Ru at the Σ = 19 (331)[1$\bar{1}$0] symmetric tilt boundary in face-centered cubic Cu, taking the place of copper atoms, 0.9 solute atoms per square nanometre | DFT (r2SCAN) | smallest distance between an ruthenium atom and any copper atom: 2.55 angstrom | Q$_{Bader}$ of solute Ru: -0.23 e | increase in normal expansion over the pure, solute-free grain boundary: 0.00 angstrom